Within r2SCAN, BiAlO3 in I4/mcm (remark: doubtful) is found to have a reciprocal of the direction-averaged inverse hole effective mass of 1.599 mₑ.
Cs<sub>2</sub>LiGaH<sub>4</sub>F<sub>2</sub> in C2/m (uniaxial ε_[001] = +2%, ε<sub>⊥</sub> = 0) was studied in LDA (remark: doubtful), where its reciprocal of the direction-averaged inverse hole effective mass equals 0.800 mₑ.
TiSiC<sub>2</sub> in P6<sub>3</sub>mc was studied in PBE (remark: doubtful), where its reciprocal of the direction-averaged inverse hole effective mass equals 1.635 mₑ.
Within LDA, MgCd<sub>2</sub>ZnO<sub>4</sub> in P3m1 is found to have a reciprocal of the direction-averaged inverse hole effective mass of 0.291 mₑ.
Within r2SCAN, Cs4Pb3GeBr12 in Im-3m is found to have a reciprocal of the direction-averaged inverse hole effective mass of 0.151 mₑ.
A nanosheet of Zr<sub>2</sub>Se<sub>3</sub>S (in-plane ε<sub>xx</sub> = ε<sub>yy</sub> = -1.5%) was studied in GFN1-xTB (tight binding), where its reciprocal of the direction-averaged inverse hole effective mass equals 0.398 mₑ, its strain energy equals 3.919 meV/atom and its average in-plane stress σ<sub>2D</sub> (+ tensile, − compressive) equals -1.004 N/m.
Within GLLB-SC, PbSi<sub>7</sub>C<sub>8</sub> in P3m1 is found to have a reciprocal of the direction-averaged inverse hole effective mass of 0.639 mₑ.
Li<sub>4</sub>GeCO<sub>6</sub> in C2 (P = 4 GPa) was studied in mBJ, where its reciprocal of the direction-averaged inverse hole effective mass equals 2.268 mₑ.
Within r2SCAN, SrSc<sub>2</sub>TiO<sub>6</sub> in R32 (remark: doubtful) is found to have a reciprocal of the direction-averaged inverse hole effective mass of 1.681 mₑ.
ZnPb<sub>3</sub>O<sub>4</sub> in P4mm (uniaxial [100] strain of +1%) was studied in r²SCAN+rVV10, where its reciprocal of the direction-averaged inverse hole effective mass equals 1.539 mₑ, its strain energy equals 0.105 meV/atom and its axial stress under uniaxial loading (tensile positive) equals 0.148 GPa.
Within PBEsol, Ti3SiO8 in C2 (remark: doubtful) is found to have a reciprocal of the direction-averaged inverse hole effective mass of 1.489 mₑ.
Within PBE, Cu<sub>2</sub>ScAlO<sub>4</sub> in C2/m (remark: doubtful) is found to have a reciprocal of the direction-averaged inverse hole effective mass of 5.741 mₑ.
Within r2SCAN, GaAlAsP in Cm (uniaxial [100] strain of +1.5%) is found to have a reciprocal of the direction-averaged inverse hole effective mass of 0.259 mₑ, a strain energy of 1.961 meV/atom and an axial stress under uniaxial loading (tensile positive) of 1.945 GPa.
Ge<sub>3</sub>HfO<sub>8</sub> in Immm (uniaxial [010] strain of +1.5%) was studied in PBEsol, where its reciprocal of the direction-averaged inverse hole effective mass equals 1.540 mₑ, its strain energy equals 2.165 meV/atom and its axial stress under uniaxial loading (tensile positive) equals 4.848 GPa.
Within r2SCAN, Cs<sub>2</sub>PtC<sub>2</sub> in P-3m1 ((10-10) in-plane biaxial strain of -2.25%) (remark: doubtful) is found to have a reciprocal of the direction-averaged inverse hole effective mass of 0.304 mₑ.
Within rev-vdW-DF2, tin dibromide (SnBr<sub>2</sub>) in Pnma ((001) in-plane biaxial strain of -1.2%) (remark: doubtful) is found to have a reciprocal of the direction-averaged inverse hole effective mass of 1.739 mₑ.
Within PBEsol, Zn<sub>4</sub>S<sub>3</sub>O in Cm (+2.4% biaxial strain parallel to (010), zero out-of-plane strain) is found to have a reciprocal of the direction-averaged inverse hole effective mass of 0.335 mₑ, a strain energy of 11.55 meV/atom and an average in-plane stress (tensile positive) of 4.370 GPa.
Cs<sub>4</sub>TiSnI<sub>12</sub> in R-3m was studied in PBE (remark: doubtful), where its reciprocal of the direction-averaged inverse hole effective mass equals 1.055 mₑ.
ScAgBr<sub>4</sub> in P2/m (uniaxial [001] strain of -2.4%) was studied in GLLB-SC, where its reciprocal of the direction-averaged inverse hole effective mass equals 1.085 mₑ.
Within r2SCAN, half-Heusler ScPtSb in F-43m is found to have a reciprocal of the direction-averaged inverse hole effective mass of 0.208 mₑ, a G<sub>VRH</sub> of 60.48 GPa, a modulus of elasticity (Hill average) of 156.1 GPa, a single-crystal elastic constant C11 of 191.3 GPa and a single-crystal elastic constant C12 of 90.94 GPa.
Within LDA, SiGe in P3m1 (+0.75% shear strain between [1-100] and [0001]) (remark: doubtful: the gap is so narrow that the bands may be inverted) is found to have a reciprocal of the direction-averaged inverse hole effective mass of 0.141 mₑ.
SbSI in Pnma (+4.5% shear strain between [010] and [100]) was studied in PBE+D3(BJ), where its reciprocal of the direction-averaged inverse hole effective mass equals 0.479 mₑ, its strain energy equals 2.014 meV/atom and its shear stress equals 0.504 GPa.
Within PBE+U, KLaHf<sub>2</sub>O<sub>6</sub> in Pmm2 (remark: doubtful) is found to have a reciprocal of the direction-averaged inverse hole effective mass of 1.737 mₑ.
Within PBE+D3(BJ), TiSn<sub>2</sub>S<sub>6</sub> in P-3m1 ((0001) in-plane biaxial strain of +1.2%) (remark: doubtful) is found to have a reciprocal of the direction-averaged inverse hole effective mass of 0.877 mₑ.